ordered Mg0.25Zn0.75S (P3m1) (+0.75% equibiaxial strain in (0001)) was studied in r2SCAN+D3(BJ), where its cell volume per atom equals 20.2 Å³ per atom.
Within PBE, NbZr2HfO8 (Pmm2) (uniaxial [001] strain of +0.8%) is found to have a cell volume per atom of 11.3 Å³ per atom.
Within MACE-MPA-0 (machine-learned potential), LaAl2ScO6 (P3m1) (remark: without LO-TO splitting) is found to have a highest Γ-point phonon frequency of 697 cm^-1.
Within PBE, Y4P3F3 (P2/m) is found to have an average distance from the P site to its 4 nearest neighbors of 2.813 angstrom.